Calculated properties

With r²SCAN, we obtain for tetragonal Ba8Sr3CaN4Bi4 in #139 a formation energy from the elements of -1.0 eV atom⁻¹.
Calculations on a tetragonal CaCoSi(100) slab in #129 (9.7 Å thin film) with GGA-PBEsol yield a workfunction of 3.4 eV.
Calculations on a neutral Zn vacancy in SrIrZnO5 in C2/c (32-atom cell) with HSEsol yield a total spin magnetic moment of the cell of 10 Bohr magnetons and a maximum local spin moment of 1.011 Bohr magnetons.
Calculations on a neutral Cu-on-In antisite defect (Cu_In) (12-fold site) in tetragonal YCuIn5 in #123 (supercell size: 28 atoms, reference: pure elements) with r²SCAN+SOC (remark: doubtful) yield a defect formation enthalpy ΔHf of 0.6 eV.
Calculations on K2VBr6 in C2/m with TASK yield a maximum local spin moment of 1.277 Bohr magnetons.
With r²SCAN, we obtain for a neutral native F interstitial (F_i) in triclinic Ag3SbF12 in #2 (32 atoms/cell) a largest displacement of a host atom of 1.080 angstrom.
With LDA, we obtain for hexagonal TiIrSi in #187 a mean atomic volume of 14 A^3/atom.
Calculations on the (110) surface of ZrNH in F-43m (3.5 Å film) with r²SCAN+SOC yield an electron affinity (EA) of 2.3 eV.
Calculations on monoclinic ordered InAs0.25Sb0.75 in #6 with r²SCAN+rVV10 yield a calculated ε(lowest unoccupied) − ε(highest occupied) of 0.000 eV.
Calculations on Si substituting for Ga in β-GaS in P63/mmc (1 in 16) with r²SCAN+D3(BJ) yield a unit-cell parameter a of 3.578 angstrom, a c lattice constant of 15.40 angstrom, a mean dopant-site bond length (CN = 4) of 2.254 angstrom and a ΔV/V (per-atom volumes) of -0.756 %.
Calculations on a tetragonal MgCuZn2Se4(100) slab in #121 (11.2 Å thin film) with r²SCAN yield a surface energy γ of 0.6 J m-2.
With HSE12, we obtain for the (100) surface of NiIn2 in Fddd (7.9 Å film) (remark: doubtful: it includes the strain energy of another functional's geometry) a surface energy γ of 0.8 J m-2.